First-principles data

Ba8In in I4/mmm | r2SCAN meta-GGA | elastic constant (C11): 11.8 GPa | elastic constant (C12): 7.5 GPa | elastic constant (C13): 7.1 GPa | elastic constant (C33): 19.1 GPa | elastic constant (C44): 9.7 GPa | elastic constant (C66): 9.4 GPa